Calculated properties

At the scalar-relativistic r2SCAN level, the O + Au system (two neutral atoms in free space) (lowest electronic state found, relative to the separate atoms) (remark: not checked against measurements) shows an interatomic potential at 0.5 Å of 962.6 eV, an interatomic potential at 0.6 Å of 524.9 eV, an interatomic potential at 0.7 Å of 295.1 eV, an interatomic potential at 0.8 Å of 171.6 eV, an interatomic potential at 0.9 Å of 101.8 eV and an interatomic potential at 1 Å of 60.29 eV.

At the scalar-relativistic PBE0 level, the Tc + W system (two neutral atoms in free space) (lowest electronic state found, relative to the separate atoms) (remark: not checked against measurements) shows an interatomic potential at 0.35 Å of 10599.3 eV, an interatomic potential at 0.4 Å of 7254.1 eV, an interatomic potential at 0.45 Å of 5058.5 eV, an interatomic potential at 0.5 Å of 3555.7 eV, an interatomic potential at 0.6 Å of 1885.4 eV and an interatomic potential at 0.7 Å of 1073.3 eV.

According to scalar-relativistic LDA, the Ar + Hg system (two neutral atoms in free space) (lowest electronic state found, relative to the separate atoms) (remark: not checked against measurements) has an interatomic potential at 1.3 Å of 47.79 eV, an interatomic potential at 1.4 Å of 32.62 eV, an interatomic potential at 1.5 Å of 22.41 eV, an interatomic potential at 1.6 Å of 15.50 eV, an interatomic potential at 1.8 Å of 7.569 eV and an interatomic potential at 2 Å of 3.758 eV.

At the scalar-relativistic Hartree-Fock level, the Kr + Os system (two neutral atoms in free space) (lowest electronic state found, relative to the separate atoms) (remark: not checked against measurements) shows an interatomic potential at 0.8 Å of 581.3 eV, an interatomic potential at 0.9 Å of 363.1 eV and an interatomic potential at 1 Å of 231.3 eV.

According to scalar-relativistic MP2, the Fe + Ga system (two neutral atoms in free space) (lowest electronic state found, relative to the separate atoms) (remark: not checked against measurements) has an interatomic potential at 2.2 Å of -0.125 eV.

According to scalar-relativistic PBE0, an isolated pair of neutral As and Pb atoms (lowest electronic state found, relative to the separate atoms) (remark: not checked against measurements) has an interatomic potential at 0.35 Å of 9307.8 eV, an interatomic potential at 0.4 Å of 6430.9 eV, an interatomic potential at 0.45 Å of 4545.9 eV, an interatomic potential at 0.5 Å of 3241.4 eV, an interatomic potential at 0.6 Å of 1729.0 eV and an interatomic potential at 0.7 Å of 998.0 eV.

At the scalar-relativistic PBE0 level, an isolated pair of neutral Be and Rh atoms (lowest electronic state found, relative to the separate atoms) (remark: not checked against measurements) shows an interatomic potential at 0.9 Å of 45.78 eV, an interatomic potential at 1 Å of 26.83 eV, an interatomic potential at 1.1 Å of 15.58 eV, an interatomic potential at 1.2 Å of 8.878 eV, an interatomic potential at 1.3 Å of 4.421 eV and an interatomic potential at 1.4 Å of 1.480 eV.

According to scalar-relativistic CCSD(T), the V + Rb system (two neutral atoms in free space) (lowest electronic state found, relative to the separate atoms) (remark: not checked against measurements) has an interatomic potential at 1.4 Å of 25.34 eV, an interatomic potential at 1.5 Å of 17.19 eV, an interatomic potential at 1.6 Å of 11.62 eV and an interatomic potential at 1.8 Å of 5.305 eV.

According to scalar-relativistic LDA, an isolated pair of neutral Li and Mg atoms (lowest electronic state found, relative to the separate atoms) (remark: not checked against measurements) has an interatomic potential at 0.25 Å of 585.9 eV, an interatomic potential at 0.3 Å of 411.4 eV, an interatomic potential at 0.35 Å of 306.9 eV, an interatomic potential at 0.4 Å of 236.2 eV, an interatomic potential at 0.45 Å of 182.6 eV and an interatomic potential at 0.5 Å of 140.9 eV.

At the scalar-relativistic Hartree-Fock level, an isolated pair of neutral Fe and In atoms (lowest electronic state found, relative to the separate atoms) (remark: not checked against measurements) shows an interatomic potential at 0.7 Å of 607.6 eV, an interatomic potential at 0.8 Å of 370.6 eV, an interatomic potential at 0.9 Å of 238.7 eV, an interatomic potential at 1 Å of 156.8 eV, an interatomic potential at 1.1 Å of 104.9 eV and an interatomic potential at 1.2 Å of 71.29 eV.

At the scalar-relativistic Hartree-Fock level, the Ti + Ta system (two neutral atoms in free space) (lowest electronic state found, relative to the separate atoms) (remark: not checked against measurements) shows an interatomic potential at 0.7 Å of 637.6 eV, an interatomic potential at 0.8 Å of 371.5 eV and an interatomic potential at 0.9 Å of 222.4 eV.

At the scalar-relativistic LDA level, the B + Ir system (two neutral atoms in free space) (lowest electronic state found, relative to the separate atoms) (remark: not checked against measurements) shows an interatomic potential at 0.2 Å of 6115.5 eV, an interatomic potential at 0.25 Å of 3739.5 eV, an interatomic potential at 0.3 Å of 2446.2 eV, an interatomic potential at 0.35 Å of 1656.8 eV, an interatomic potential at 0.4 Å of 1149.4 eV and an interatomic potential at 0.45 Å of 817.0 eV.